Calculated properties

Within DFT (r2SCAN), ordered PbSe<sub>0.4</sub>Te<sub>0.6</sub>(100) surface (space group I4/mmm) (4.5 Å thick film) is found to have a surface energy of 0.20 J/m2.
BaAu<sub>6</sub>Ge(10-10) surface (space group R-3m) (9.8 Å thick film) was studied in hybrid DFT (HSE06) (remark: doubtful: it includes the strain energy of another functional's geometry), where its surface energy equals 0.51 J/m2.
Within DFT-PBEsol, CaPtGe(001) surface (space group P2<sub>1</sub>/c) (10.5 Å thick film) is found to have a surface energy of 1.40 J/m2.
Within r²SCAN+rVV10, IrCo<sub>2</sub>Al(110) surface (space group P4/mmm) (7.4 Å thick film) is found to have a surface energy of 2.26 J/m2.
TaVB<sub>4</sub>(11-20) surface (space group P6/mmm) (9.1 Å thick film) was studied in r²SCAN+D3(BJ)-ATM+SOC, where its surface energy equals 3.08 J/m2.
Within DFT-PBEsol, Rb<sub>2</sub>PdH<sub>4</sub>(100) surface (space group I4/mmm) (15.0 Å thick film) is found to have a surface energy of 0.22 J/m2.
MnNiSn(10-10) surface (space group P6<sub>3</sub>/mmc) (11.2 Å thick film) was studied in MACE-MPA-0 (machine-learned potential), where its surface energy equals 1.32 J/m2.
Within DFT (r2SCAN), Fe<sub>2</sub>Ir(110) surface (space group C2/m) (10.5 Å thick film) is found to have a surface energy of 2.79 J/m2.